DFT results

| Compound | Symmetry | System | Functional | Remark | Fermi-contact hyperfine coupling a for silicon-29 [MHz] | ²⁹Si anisotropic hyperfine parameter b (with A∥ = a + 2b) [MHz] |
|---|---|---|---|---|---|---|
| 4H-carborundum | No. 186 | carbon-site nitrogen next to an oxygen interstitial defect, 4H polytype, charge 0, spin 1/2, on the quasi-cubic site of C, about Cs symmetry, nucleus: Si with 1 N at 1.81 Å and 3 C at 1.87 Å, 2.73 Å from the atom with the most spin | hybrid DFT (HSE06) | this charge is never the stable one; rough, as it's sensitive to the k-mesh; the isotropic part lacks core polarization | -9.43 | -3.02 |
| elemental silicon-I | - | substitutional gold next to a hydrogen interstitial defect, charge +1, spin 1/2, about C1 symmetry, nucleus: Si with 4 Si at 2.35 to 2.36 Å, 3.8 Å from the atom with the most spin | PBEsol on HSE06 geometries | the isotropic part lacks core polarization | -15.7 | -4.24 |